Task: estimate the r²SCAN result for P substituting for Mo at the (103)[010] symmetric tilt grain boundary in C11b MoSi2 (substituting on the most open Mo site, one solute atom per 0.99 nm²) (remark: not checked against measurements).
Answer: segregation energy from a substitutional site in bulk MoSi2 (negative if bound) -1.40 eV

Q: What does r²SCAN+rVV10 give for free-standing wz-GaN(0001) (bulk space group P6_3mc, thickness of 6 cation layers) (2×2 periodicity, ion pairs adsorbed at 3 per 35 Å², OH⁻ on the positive side and H⁺ on the negative side) (remark: not checked against measurements)?
A: The effective coordination number in cation layer 1 (counted from the polarization's positive face) is 4.5.

Task: estimate the HISS result for a K_Ga center in monoclinic gallia (Ga site type: 4 × O at mean 1.84 Å, spin polarization 4 μB at q = +2 and 3 μB at q = +1, metastable minimum used for q = +1) (remark: the same atoms are lower as another defect; the spin is unsure; the host also self-traps holes; such barriers missed their lab check, and real ones can be far lower).
Answer: classical capture barrier from the configuration-coordinate curves (hole capture at charge +1) 0.04 eV and Marcus capture barrier (hole capture at charge +1) 0.04 eV

Q: What does rev-vdW-DF2 on r²SCAN+rVV10 geometries give for single lead adatom on suspended monolayer InSe without defects (remark: the same calculation in r2SCAN+rVV10 missed its lab check)?
A: The energy relative to the free atom (at the transition state for passing through) is 0.15 eV.

Task: estimate the r²SCAN result for C on O's site next to Mg on Si's site in alpha-quartz SiO2 (P3221) (in its lowest form at each charge) (remark: the supercell may bias an open shell's anisotropy; depends on the cell's size; not checked against measurements).
Answer: slope of the formation energy with tensile biaxial strain in the (001) plane (charge -1, Fermi level at the valence band top) 43 meV/%, slope of the formation energy with tensile strain under uniaxial stress along [100] (charge -1, Fermi level at the valence band top, minimum over orientations) -75 meV/% and slope of the formation energy with tensile strain under uniaxial stress along [100] (charge -1, Fermi level at the valence band top, maximum over orientations) 95 meV/%

Q: What does DD-PBE0 on HSE06 geometries give for In_Hf-Sn_Hf in monoclinic hafnium dioxide (charge 0, spin 1/2, about C1 symmetry, nucleus: In with 7 O at 2.10 to 2.38 Å, part of the defect, 2.22 Å from the atom with the most spin) (remark: a lower, rearranged state exists; the isotropic part lacks core polarization)?
A: The isotropic ¹¹⁵In hyperfine coupling a is -62.9 MHz and the axial ¹¹⁵In hyperfine coupling b (A∥ = a + 2b) is -1.63 MHz.

Task: estimate the optB88-vdW//rev-vdW-DF2 result for cyclo[C(CHC)CHCHCHCH]* + * → cyclo[C(CC)CHCHCHCH]* + H* on RuAl(110) (Al/Ru-terminated) (remark: not checked against measurements).
Answer: reaction energy (each species adsorbed separately) 0.11 eV

Task: estimate the r²SCAN+rVV10 result for a C atom (in C6H18N3Zr; bonded to 3 H and N; one of 6 alike) of the adsorbed product of the step Zr(NMe2)4 → Zr(NMe2)3* + NMe2* on ZnO(101̄0) (wurtzite, clean surface) (adsorption density 0.75 nm⁻²) (remark: the product may have lower forms).
Answer: shortest bond length C-H 1.09 Å, longest bond length C-H 1.10 Å, bond length C-N 1.44 Å and height above the adsorbate-free surface's top heavy atom 4.8 Å